{"compound": "gas-phase reaction H2O → OH + H", "method": "RPBE//PBE0-D3(BJ)", "remark": "not checked against measurements", "reaction enthalpy at 298 K [kJ/mol]": 474.0}
{"compound": "bare copper(111)", "system": "reaction [C5H7O2]* + Ru(tmm)(CO)3 → [C5H7O2]Ru(tmm)(CO)2* + CO (Ru(tmm)(CO)3 = tricarbonyl(trimethylenemethane)ruthenium) at a full inhibitor layer of acetylacetone (enol) (bound by Hacac → C5H7O2* + ½ H2; 2.7 per nm²), supercell area 1.48 nm², p_gas = 10 Pa", "method": "transition-state theory on rev-vdW-DF2//r2SCAN+rVV10", "remark": "not checked against measurements; from a constrained structure, not a true saddle; the final products' energy is unknown; with estimated vibrations", "log10 of the site-normalized net reaction rate in s⁻¹ at 150 °C, with competing channels neglected": -21.7, "log10 of the site-normalized net reaction rate in s⁻¹ at 250 °C, with competing channels neglected": -17.6, "log10 of the site-normalized net reaction rate in s⁻¹ at 350 °C, with competing channels neglected": -14.8}
{"compound": "CH₂NC/Rh(111) adsorption system", "method": "r2SCAN+rVV10//rev-vdW-DF2", "remark": "the same calculation in rev-vdW-DF2 missed its lab check; the slab's lower magnetic state isn't used", "ΔE_form with CH₄, NH₃ and H₂ gases as the energy reference [eV]": 3.16}
{"compound": "amorphous Ga-Zn-O with Ga:Zn = 1:1", "system": "O atom (bonded to 1 Ga and 3 Zn at 1.81 to 2.08 Å), non-defective cell, melt-quench realization 2", "method": "r²SCAN", "remark": "such values missed their lab check; a learned potential made the glass", "¹⁷O NMR quadrupolar coupling parameter C_Q [MHz]": 3.08, "asymmetry η_Q of the quadrupole coupling tensor": 0.88}
{"compound": "La–Ce co-doped polar o-phase Hf₀.₅Zr₀.₅O₂ (Pca2_1) with La on 12.5% and Ce on 6.25% of cation sites, compensated by vacancies on 3.12% of O sites", "system": "stress-free, one Hf₁₃Zr₁₃La₄Ce₂O₆₂ SQS, monodomain, 1 = long axis, 3 = polarization direction with fluorite as the nonpolar reference", "method": "r²SCAN", "remark": "not checked against measurements; the polar phase is strongly distorted", "piezo coefficient d33 [pm/V]": -0.8, "piezo coefficient d31 [pm/V]": -1.7, "piezo coefficient d32 [pm/V]": -1.6, "piezo coefficient d15 [pm/V]": 1.6, "piezo coefficient d24 [pm/V]": 6.5, "d33,f of a substrate-clamped film along the c axis [pm/V]": -1.90}
{"compound": "MoCl₄* + H* → MoCl₃* + HCl* on Mo(110) predosed to 10.7 H per nm²", "system": "1.12 nm² surface supercell", "method": "optB88-vdW//rev-vdW-DF2", "remark": "the same calculation in rev-vdW-DF2 missed its lab check on clean surfaces' barriers; it may split as it lands; the barrier may be too high, as the path starts above the reactants' lowest state; only an estimate, as no saddle converged", "energy barrier measured from the isolated adsorbed reactants [eV]": 2.64}
{"compound": "Me3SiNMe2/W(110) (clean surface)", "system": "undissociated, 0.88 molecules/nm²", "method": "r2SCAN+rVV10", "adsorbate charge state from Bader charge analysis (net charge, electron gain negative) [e]": -0.08, "change in surface work function due to the adsorbate [eV]": -1.49}
{"compound": "SiMe3(NMe2) adsorbed on fluorinated rutile TiO2(110), with 5.2 terminal F and 5.2 bridging F per nm²", "system": "undissociated, 0.87 molecules/nm²", "method": "RPBE-D3//r2SCAN+rVV10", "remark": "not checked against measurements; the gap nearly closes, so it's sensitive to the cell and method; depends on the slab's thickness; the surface is metastable, as it has a lower form", "E_ad (negative values indicate attraction to the surface) [eV]": -0.97}
{"compound": "non-crystalline InGaZnO₄ formed by cooling at 3 kelvin per picosecond", "system": "Zn atom (bonded to 4 O and 1 H; to 4 O without the defect; 1.92 Å from the defect) at interstitial H (charge -1; as H on metal; nearest metals Zn at 1.6 Å, Zn at 1.9 Å, In at 2.5 Å, Zn at 2.7 Å and In at 2.8 Å)", "method": "HSE06 on r2SCAN geometries", "remark": "such values missed their lab check; a learned potential made the glass; usually not the lowest form at this charge; includes a lasting rearrangement of the glass; the sign means little, as η is near 1", "C_Q (e²qQ/h) of ⁶⁷Zn [MHz]": -11.4}
{"compound": "Ga–Hf pair (neutral atoms, isolated)", "system": "μ < 0 if Hf is δ−, lowest-energy electronic solution found", "method": "scalar-relativistic r2SCAN", "μ(R = 2.4 Å) [D]": 1.41}
{"compound": "dissociation of cyclic CH(SiH₂)CHCHCHCH* into (Cp)* + SiH₂* on Si-terminated TaSi₂(10-12)", "method": "rev-vdW-DF2", "remark": "this method missed its lab check", "forward activation barrier from the adsorbed reactant [eV]": 1.01}
{"compound": "F–Sr pair (neutral atoms, isolated)", "system": "most stable electronic state found", "method": "scalar-relativistic r2SCAN", "HOMO energy at 0.45 Å [eV]": -4.55, "HOMO energy at 0.5 Å [eV]": -4.29, "HOMO energy at 0.6 Å [eV]": -3.29, "HOMO energy at 0.7 Å [eV]": -1.86, "HOMO energy at 0.8 Å [eV]": -2.42, "HOMO energy at 0.9 Å [eV]": -2.42}